DFT-PBEsol run on AgAuGa2Te4 in #1 finished: formation energy = -0.13 eV per atom
DFT-r2SCAN run on RbCdInBr6 in #149 finished: volume = 37.0 Å³ per atom
GAM run on HfAuAl in #187 finished: density of states within about 0.2 eV of the Fermi level = 0.500 states/eV per atom, mean Fermi velocity = 4.978 10⁵ m/s, Drude plasma energy (mean over directions) = 4.491 eV, Drude plasma energy (in the basal plane) = 3.803 eV, Drude plasma energy (along c) = 5.620 eV, resistivity times mean free path, ρλ (mean over directions) = 13.77 10⁻¹⁶ Ω m²
PET-OMAD-S+D3(BJ) (machine-learned potential) run on CdMg4O5 in I-4m2, +6.75% shear strain between [001] and [100] finished: energy relative to the unstrained cell = 9.834 meV/atom, shear stress = 3.829 GPa